{"formula": "hexagonal gallium mononitride", "case": "pair made of P substituting for N and Fe substituting for Ga, charge -1, Cs symmetry, local vibrational mode: the 3rd highest of 3, in a phonon gap", "xc": "r2SCAN", "remark": "its lab check passed, but had no case like this", "harmonic wavenumber [cm-1]": 455}
{"formula": "non-crystalline In–Ga–Zn oxide with [In]:[Ga]:[Zn] = 1:4:1", "case": "Ga atom (bonded to 4 O; 3.61 Å from the defect) at an O vacancy (charge +2; the missing O was bonded to 2 Ga and 1 Zn; nearest metals Ga at 2.3 Å, Zn at 2.4 Å, Ga at 2.6 Å, Ga at 3.5 Å and Ga at 3.6 Å)", "xc": "LAK on r2SCAN geometries", "remark": "such values missed their lab check; a learned potential made the glass", "quadrupole coupling C_Q of ⁷¹Ga [MHz]": -15.5}
{"formula": "zinc-blende GaAs", "sg": "F-43m", "case": "Zn on Ga's site next to a vacancy of As, charge -1, spin 1/2, about Cs symmetry, nucleus: Ga with 4 As at 2.45 to 2.46 Å, 4.15 Å from the atom with the most spin", "xc": "HSE06", "remark": "this charge is never the stable one; the isotropic part lacks core polarization", "isotropic ⁶⁹Ga hyperfine coupling a [MHz]": 120, "axial ⁶⁹Ga hyperfine coupling b (A∥ = a + 2b) [MHz]": 5.55}
{"formula": "reaction MoH2(Cp)* → MoH2* + (Cp)* on Mo/Si-terminated tetragonal MoSi2(110)", "xc": "RPBE//rev-vdW-DF2", "remark": "this method puts whole depositions too far uphill", "reaction energy (each species adsorbed separately) [eV]": 1.63}
{"formula": "monoclinic ZrO2", "sg": "P21/c", "case": "threefold O site", "xc": "HSE06", "stretching force constant between O and Zr (the nearest Zr) [eV/Å²]": 6.2, "distance from O to Zr (the 2nd nearest Zr) [Å]": 2.06, "stretching force constant between O and Zr (the 2nd nearest Zr) [eV/Å²]": 5.4, "distance from O to Zr (the 3rd nearest Zr) [Å]": 2.15, "stretching force constant between O and Zr (the 3rd nearest Zr) [eV/Å²]": 3.3}
{"formula": "hydroxylated m-HfO2(-111), OH_t = 2.3 nm⁻² and OH_br = 2.3 nm⁻² (t = terminal, br = bridging)", "case": "reaction O-H* + O-Zr(OH)3* → (O)2Zr(OH)2* + H2O (condensation; following O-H* + ZrCl4 → O-ZrCl3* + HCl and then O-ZrCl3* + H2O → O-ZrCl2(OH)* + HCl and then O-ZrCl2(OH)* + H2O → O-ZrCl(OH)2* + HCl and then O-ZrCl(OH)2* + H2O → O-Zr(OH)3* + HCl; the grafted Zr is bonded to two O and one OH of the surface), surface cell area 1.31 nm²", "xc": "transition-state theory on RPBE//r2SCAN+rVV10", "remark": "not checked against measurements; the products lie above the transition state", "log10 of the rate constant of crossing the barrier in s⁻¹ (100 °C)": -0.7, "log10 of the rate constant of crossing the barrier in s⁻¹ (200 °C)": 1.9, "log10 of the rate constant of crossing the barrier in s⁻¹ (300 °C)": 3.5, "log10 of the rate constant of crossing the barrier in s⁻¹ (400 °C)": 4.7}
{"formula": "AlN (aluminium nitride)", "sg": "F-43m, no. 216", "case": "under uniaxial tension along [100], all other stress components relaxed", "xc": "r2SCAN", "remark": "past the first instability in r2SCAN", "distance between the Al-N neighbours that the load stretches most (at 52.5% tensile strain) [Å]": 2.237}
{"formula": "argutite (germanium(IV) oxide)", "case": "Hg substituting for Ge, N↑ − N↓ equivalent to 1 μB at q = -1 and 0 μB at q = -2", "xc": "HISS", "remark": "such values missed their lab check", "relaxation energy (charge -1, from the geometry of charge -2) [eV]": 1.02, "Huang Rhys factor (charge -1, from the geometry of charge -2)": 14, "effective phonon energy (charge -1, along the -1/-2 configuration coordinate) [meV]": 66, "relaxation energy (charge -2, from the geometry of charge -1) [eV]": 1.11, "Huang Rhys factor (charge -2, from the geometry of charge -1)": 16, "effective phonon energy (charge -2, along the -1/-2 configuration coordinate) [meV]": 65}
{"formula": "wurtzite ZnO(10-10) bearing 11.9 F per nm² after fluorination", "case": "Cl atom (bonded to 2 Zn of the surface) of reacted BCl3 (split into BCl2 (on O) and Cl (on Zn)), coverage 0.75 × 10¹⁴ cm⁻²", "xc": "r2SCAN+rVV10", "remark": "the surface is metastable, as it has a lower form; other products may be lower", "shortest bond length Cl-Zn (to the surface) [Å]": 2.22, "longest bond length Cl-Zn (to the surface) [Å]": 2.36, "height above the adsorbate-free surface's top heavy atom [Å]": 0.1}
{"formula": "interstitial Cl in amorphous Ga-Zn oxide (Ga:Zn = 1:5)", "case": "at a site where it rests at charge -1 as a chloride ion, with Cl bonded to Zn at 2.33 Å, Zn at 2.54 Å, Zn at 2.66 Å, Zn at 2.82 Å, Fermi level at the conduction band minimum, against ½Cl2", "xc": "HSE06", "remark": "a learned potential made the glass; not checked against measurements; one site in one model; includes a lasting rearrangement of the glass", "formation energy (charge -1) [eV]": -1.18}
{"formula": "additional Sr atom in organosilicate glass (SiCOH) containing one CH3 group for every three Si", "case": "q = +2, mean over supercells", "xc": "HSE06 on r2SCAN geometries", "remark": "not checked against measurements; the glass is a bond-switching model", "barrier to migrate 10 Å from its lowest site [eV]": 1.17}
{"formula": "hydroxylated α-Al2O3(0001), with 15.3 bridging OH per nm²", "case": "reaction O-Al(iBu)2* + H2O → O-Al(iBu)(OH)* + isobutane (co-reactant's ligand exchange; following O-H* + Al(iBu)3 → O-Al(iBu)2* + isobutane; the grafted Al is bonded to one O and one OH of the surface), 1.37 nm² cell", "xc": "HSE06-D3(BJ)//r2SCAN+rVV10", "theoretical gap of the thin slab with its surface states (before the step) [eV]": 4.54, "highest occupied level of the slab (before the step, relative to vacuum) [eV]": -5.69, "lowest unoccupied level of the slab (before the step, relative to vacuum) [eV]": -1.15, "theoretical gap of the thin slab with its surface states (at the transition state) [eV]": 4.39, "theoretical gap of the thin slab with its surface states (after the step, with any gaseous product gone) [eV]": 5.22, "highest occupied level of the slab (after the step, with any gaseous product gone, relative to vacuum) [eV]": -6.17}
{"formula": "bare (101) surface of anatase TiO2", "case": "C atom (bonded to H, 2 C and Mg; one of 2 alike) of intact adsorbed MgCp2, coverage 0.86 × 10¹⁴ cm⁻²", "xc": "PBEsol ΔSCF on r2SCAN+rVV10 geometries", "remark": "not checked against measurements; partly dissociated, with a bond stretched by over 18%", "core-level C 1s binding-energy shift (relative to C bonded to H, 2 C and Mg in gaseous MgCp2) [eV]": -1.18}
{"formula": "amorphous InGaZnO4 (cooled at 270 K/ps)", "case": "O atom (bonded to 1 In, 1 Ga and 1 Zn; 2.51 Å from the defect) at an O vacancy (charge +2; the missing O was bonded to 1 In, 1 Ga and 1 Zn; nearest metals Zn at 1.9 Å, In at 2.2 Å, Zn at 2.5 Å, Ga at 3.1 Å and Zn at 3.4 Å)", "xc": "r2SCAN", "remark": "not checked against measurements; a learned potential made the glass; includes a lasting rearrangement of the glass; without the cell's charged background, about 0.2 eV higher per unit of positive charge; with the core hole its sign may differ", "initial-state O 1s binding-energy shift (relative to its element's mean in the defect-free film) [eV]": 0.24, "initial-state O 1s binding-energy shift (relative to the same atom without the defect) [eV]": 0.60}
{"formula": "diffusion of the interstitial H along the coincidence interface of NiAl(110) with N-terminated wurtzite AlN(000-1)", "case": "matched at 8:11 surface cells, rotated by 12.4°, AlN strained by 3.7% and -2.7%", "xc": "r2SCAN", "remark": "this method missed its lab check; an idealized interface", "segregation energy from the same defect in bulk NiAl (negative if bound) [eV]": -0.88}
{"formula": "amorphous SiO2 surface at a coverage of 4.1 Si-CH3 groups per nm²", "case": "N atom (in NO; bonded to O, and to C of the surface) of reacted NO (turned into CH3NO (with CH3 from the slab, on Si)), coverage 0.69 × 10¹⁴ cm⁻²", "xc": "r2SCAN+rVV10", "remark": "one small patch, and a learned potential made the glass; other products may be lower", "bond length N-O [Å]": 1.39, "bond length N-C (to the surface) [Å]": 1.44, "height above the adsorbate-free surface's top heavy atom [Å]": -0.7}